Formula; Space group; Method; Remark; Result
potassium nickel chloride K2NiCl5; I4mm; DFT (PBEsol); -; "elastic stiffness c44 5.70 GPa; maximum local spin moment 0.648 μ_B; Voigt-Reuss-Hill Poisson ratio ν_VRH 0.325; vL (polycrystal) 3.104 km/s; polycrystalline shear wave velocity 1.579 km/s; Debye temperature derived from elastic moduli 177.1 K"
Mo-Ga compound MoGa; I41/amd; SevenNet-0 (machine-learned potential); -; atomic volume 15.9 Å³/atom
Hg2SnS2Te; P3m1; DFT (PBEsol); -; E_form -0.19 eV per atom
tantalum niobium vanadium nitride Ta2Nb2VN5; P-6m2; WC; -; average DOS within approximately ±0.2 eV of the Fermi level 0.099 states/eV per atom
magnesium manganese oxide Mg7MnO8; P4/mmm; OFR2; -; maximum local spin moment 4.445 μ_B
K2CdTiO4; I-4; MACE-MPA-0 (machine-learned potential); doubtful: it relaxed to a cell whose proportions differ from the given one's by over 8%; E_form -2.20 eV per atom
Sb2Ga3P4As; R3m; PET-OMAD-S (machine-learned potential); -; min. optical phonon freq. at Γ (imag. as negative) -32.55 1/cm
silver copper aluminum telluride AgCuAl2Te4; I-4; SG4; -; E_form -0.24 eV per atom